We ran r²SCAN+rVV10 on VBaCsS4 (Pnma) and found that its shortest V–S distance is 2.14 Å, its shortest Ba–S distance is 3.17 Å and its shortest Cs–S distance is 3.50 Å. When Al2Ag10Sr (Fmmm) is calculated with r2SCAN, the shortest Ag–Al distance is 2.70 Å, the minimum Ag–Ag interatomic distance is 2.71 Å and the shortest Sr–Ag distance is 3.33 Å. We ran r²SCAN+rVV10 on PbTl2Ge2S6 (C2/c) and found that its shortest Ge–S distance is 2.18 Å, its shortest Pb–S distance is 2.87 Å and its shortest Tl–S distance is 3.17 Å. When Pt8As (I4/mmm) is calculated with r2SCAN, the shortest Pt–As distance is 2.78 Å and the minimum Pt–Pt interatomic distance is 2.78 Å. When SnBaSeS (P63mc) is calculated with r²SCAN+rVV10, the shortest Sn–S distance is 2.47 Å, the shortest Sn–Se distance is 2.95 Å and the shortest Ba–S distance is 3.04 Å. We ran r²SCAN+U on MoSn2CsF8 (P-1) and found that its shortest Sn–F distance is 2.00 Å, its shortest Mo–F distance is 2.07 Å and its shortest Cs–F distance is 2.93 Å. We ran r²SCAN+rVV10 on C18H14N4OS (P21) and found that its shortest H–N distance is 1.04 Å, its shortest C–H distance is 1.08 Å, its shortest C–O distance is 1.25 Å, its shortest C–N distance is 1.31 Å, its minimum C–C interatomic distance is 1.34 Å and its shortest C–S distance is 1.73 Å. When In5Ti6Hf (Immm) is calculated with r2SCAN, the shortest Hf–In distance is 2.98 Å, the shortest Ti–In distance is 2.99 Å, the minimum Ti–Ti interatomic distance is 3.00 Å and the minimum In–In interatomic distance is 3.02 Å. We ran r2SCAN on Ni3Si4 (C2/m) and found that its shortest Ni–Si distance is 2.28 Å. We ran r2SCAN on Cu3SbS2 (C2/m) and found that its shortest Cu–S distance is 2.22 Å and its shortest Cu–Sb distance is 2.56 Å. When V2ZrSrO8 (P-3m1) is calculated with r2SCAN, the shortest V–O distance is 1.63 Å, the shortest Zr–O distance is 2.08 Å and the shortest Sr–O distance is 2.65 Å. We ran r2SCAN on ScMgZrZn (P4mm) and found that its shortest Sc–Zn distance is 2.85 Å, its shortest Zr–Zn distance is 2.91 Å and its shortest Mg–Zr distance is 3.11 Å. When Ba3Au4Al4 (Cmcm) is calculated with r2SCAN, the shortest Au–Al distance is 2.50 Å and the shortest Ba–Au distance is 3.35 Å. We ran r2SCAN on MgCuGa (Pnma) and found that its shortest Cu–Ga distance is 2.46 Å and its shortest Mg–Cu distance is 2.72 Å. We ran r2SCAN on Mg3As2 (R-3c) and found that its shortest Mg–As distance is 2.62 Å. We ran r²SCAN+rVV10 on In3PTe3 (Pmn21) and found that its shortest In–P distance is 2.55 Å and its shortest In–Te distance is 2.73 Å.